DFT results

BaAgSb, (100) film, about 7 Å thick (on the ordered crystal's own axes), with Au for the outermost Ag by DFT (PBEsol) → nearest-neighbor distance averaged over all atoms 2.915 Å, distance between the outermost atomic planes 5.392 Å, distance from a substituted site to the nearest host atom in the film 2.689 Å
Ir₄Pt₅ intermetallic [I4/mmm, #139], (100)-oriented surface, film 8.2 angstroms in thickness by hybrid DFT (HSE06) (remark: doubtful: it includes the strain energy of another functional's geometry) → surface energy σ 2.31 J m⁻²
CaRuP (calcium ruthenium phosphide) [P4/nmm, #129], (101)-oriented surface, film 10.4 angstroms in thickness by HSE12 (remark: doubtful: the cells may differ in a second way, such as a distortion that only some of them made, so their differences needn't come from the stated change) → work function Φ 3.36 eV
HfTiSnS₆ (hafnium titanium tin sulfide) [Cm, #8], 2D sheet, layer number N = 1 by DFT (LDA) → ionization potential 6.60 eV
Pt₄CuGa intermetallic [C2/m, #12], (100)-oriented surface, film 11.0 angstroms in thickness by DFT (PBEsol) → computed energy band gap 0.00 eV
V₃Ru₅ intermetallic [Pbam, #55], (100)-oriented surface, film 10.4 angstroms in thickness by DFT (PBEsol) → work function Φ 4.29 eV
AuGeP₂(110) slab [I4̄2d, #122], film 7.8 angstroms in thickness by DFT (PBEsol) → ionization potential 5.15 eV
Hf₅Zn₂Al intermetallic [Fmmm, #69] by DFT (PBEsol) (remark: doubtful: it relaxed to a cell whose proportions differ from the given one's by over 8%) → computed energy band gap 0.00 eV